Computed values

Within PBEsol, KGeAs (P6$_3$mc) is found to have a Debye temperature Θ$_D$ from the average sound velocity of 264.3 K. Within PBEsol, NiAgCu$_3$ (Imm2) is found to have a Debye temperature Θ$_D$ from the average sound velocity of 324.4 K. Within PBEsol, ordered PdSi$_{0.75}$Ge$_{0.25}$ (Pm) is found to have a Debye temperature Θ$_D$ from the average sound velocity of 385.3 K. Within LDA, MoNiCu$_2$ (P4mm) is found to have a Debye temperature Θ$_D$ from the average sound velocity of 451.1 K. Within LDA, Cs$_4$I$_3$F (Pm$\bar{3}$m) is found to have a Debye temperature Θ$_D$ from the average sound velocity of 109.2 K. KBa$_2$TlI$_6$ (R3) was studied in PBEsol, where its Debye temperature Θ$_D$ from the average sound velocity equals 72.76 K. Within PBEsol, Ti$_2$PdB$_2$ (Cmmm) is found to have a Debye temperature Θ$_D$ from the average sound velocity of 678.5 K. Sc3Ti3W2Zn4 (I4/mmm) was studied in PET-OMat-S (machine-learned potential), where its Debye temperature Θ$_D$ from the average sound velocity equals 285.0 K. Within PBEsol, BaB$_2$SiSe$_6$ (P1) is found to have a Debye temperature Θ$_D$ from the average sound velocity of 262.1 K. Sc2Se3 (C2/c) was studied in r2SCAN, where its Debye temperature Θ$_D$ from the average sound velocity equals 328.7 K. Sr$_2$Al$_2$O$_5$ (C2/m) was studied in PBEsol, where its Debye temperature Θ$_D$ from the average sound velocity equals 548.2 K. ordered Hf$_{0.5}$Ti$_{1.5}$GeC$_3$ (P3m1) was studied in PBEsol, where its Debye temperature Θ$_D$ from the average sound velocity equals 438.8 K. Fr$_2$AgYBr$_2$Cl$_4$ (I4/mmm) was studied in PBEsol, where its Debye temperature Θ$_D$ from the average sound velocity equals 146.2 K. Within PBEsol, TaRu$_2$Si (P4/mmm) is found to have a Debye temperature Θ$_D$ from the average sound velocity of 418.7 K. AgZn$_2$BO$_4$ (I$\bar{4}$2m) was studied in PBEsol, where its Debye temperature Θ$_D$ from the average sound velocity equals 409.9 K. Within PBEsol, ordered Ga$_2$CS$_{0.5}$Se$_{0.5}$ (I$\bar{4}$) is found to have a Debye temperature Θ$_D$ from the average sound velocity of 450.8 K. Within PBEsol, TiPtAuAg (I$\bar{4}$m2) is found to have a Debye temperature Θ$_D$ from the average sound velocity of 260.8 K. MgGeN$_2$ (I$\bar{4}$2d) was studied in SG4, where its Debye temperature Θ$_D$ from the average sound velocity equals 611.9 K. Within PET-MAD-S 1.6 (machine-learned potential), In$_3$PAsN (Imm2) is found to have a Debye temperature Θ$_D$ from the average sound velocity of 286.4 K. ScAgGa2 (P4/mmm) was studied in HSE06, where its Debye temperature Θ$_D$ from the average sound velocity equals 330.9 K. Within PBEsol, ordered Ba$_{0.5}$Ca$_{0.5}$SO$_4$ (R$\bar{3}$) is found to have a Debye temperature Θ$_D$ from the average sound velocity of 368.9 K. TaTiWMo (P4mm) was studied in PBEsol, where its Debye temperature Θ$_D$ from the average sound velocity equals 253.2 K. RbK₂Ag₃Sb₂ (R-3m, #166) was studied in PET-MAD-S 1.6 (machine-learned potential), where its Debye temperature Θ$_D$ from the average sound velocity equals 152.8 K. TaAgCu2 (P4/mmm) was studied in PBEsol, where its Debye temperature Θ$_D$ from the average sound velocity equals 271.8 K. Within PBEsol, ordered Cs$_{0.5}$Rb$_{0.5}$CdP (P4mm) is found to have a Debye temperature Θ$_D$ from the average sound velocity of 192.4 K. Within PBEsol, Tl$_3$IBr$_2$ (Immm) is found to have a Debye temperature Θ$_D$ from the average sound velocity of 102.7 K. Within PBEsol, ScZr$_2$AgCu$_2$Al$_3$ (Amm2) is found to have a Debye temperature Θ$_D$ from the average sound velocity of 417.5 K. KLaGeF$_6$ (P3) was studied in PBEsol, where its Debye temperature Θ$_D$ from the average sound velocity equals 290.0 K. Rb$_2$CaCl$_2$I$_2$ (I4/mmm) was studied in PBEsol, where its Debye temperature Θ$_D$ from the average sound velocity equals 151.8 K. MgTaCu2 (P4/mmm) was studied in PBEsol, where its Debye temperature Θ$_D$ from the average sound velocity equals 312.7 K. Within PBEsol, ordered Sc$_{0.5}$Al$_{0.5}$YN$_2$ (P2/m) is found to have a Debye temperature Θ$_D$ from the average sound velocity of 680.9 K. CdTaN2 (P4/mmm) was studied in PBEsol, where its Debye temperature Θ$_D$ from the average sound velocity equals 431.8 K.